SnTaHf2S8 [P3m1], Ti incorporated on the Hf sublattice (Ti_{Hf}) (site 2 of 2), on 1 of 8 sublattice sites / optB88-vdW / density of states N(E) averaged over approximately E_F ± 0.4 eV: 0.219 states/eV per atom
Pt2Ni3Co3Fe6 [Amm2] / r²SCAN / density of states N(E) averaged over approximately E_F ± 0.4 eV: 0.699 states/eV per atom / spin polarization near the Fermi level: -61.95 % / maximum local spin moment: 3.138 μB / mixing enthalpy with respect to I4mm Fe3Co3Pt and I4mm Fe3Ni3Pt: 15.33 meV per atom
Cd3Gd [P6_3/mmc] / r²SCAN / density of states N(E) averaged over approximately E_F ± 0.4 eV: 0.524 states/eV per atom / spin polarization near the Fermi level: -8.86 % / maximum local spin moment: 7.278 μB
GaRuMnTa [F-43m], neutral Ga-on-Ru antisite defect (Ga_{Ru}), 32-atom simulation cell / PBEsol / density of states N(E) averaged over approximately E_F ± 0.4 eV: 0.837 states/eV per atom / spin polarization near the Fermi level: -38.17 % / net spin magnetisation per cell: 4.306 μB / maximum local spin moment: 0.693 μB
1T-tantalum disulfide [P-3m1] / LAK / density of states N(E) averaged over approximately E_F ± 0.4 eV: 0.453 states/eV per atom
CrB-type tantalum monoboride, Nb incorporated on the Ta sublattice (Nb_{Ta}), 25% Nb doping / PBEsol / density of states N(E) averaged over approximately E_F ± 0.4 eV: 0.222 states/eV per atom
Al5Ir [I4/mcm], neutral Al self-interstitial (Al_{i}), 24-atom simulation cell / r2SCAN+SOC / density of states N(E) averaged over approximately E_F ± 0.4 eV: 0.212 states/eV per atom
ZnRhSb [F-43m], neutral Zn vacancy (V_{Zn}), 24-atom simulation cell / PBEsol / density of states N(E) averaged over approximately E_F ± 0.4 eV: 0.553 states/eV per atom
Sc5Si2Bi [Fmmm], Sb substituting for Si, 1 in 8 / r²SCAN / density of states N(E) averaged over approximately E_F ± 0.4 eV: 1.050 states/eV per atom
Zr2Pd2Cu2GaAl [P-4m2], neutral Pd-on-Al antisite, 32-atom cell / PBEsol / density of states N(E) averaged over approximately E_F ± 0.4 eV: 0.482 states/eV per atom
Rh5NbZr6 [C2/m], Sc incorporated on the Zr sublattice (Sc_{Zr}) (next to 2 Nb and 6 Rh), on 1 of 12 sublattice sites / HSE06 / density of states N(E) averaged over approximately E_F ± 0.4 eV: 0.527 states/eV per atom
NbWS4 [P-6m2], Fe incorporated on the Nb sublattice (Fe_{Nb}), on 1 of 4 sublattice sites / r²SCAN / density of states N(E) averaged over approximately E_F ± 0.4 eV: 0.176 states/eV per atom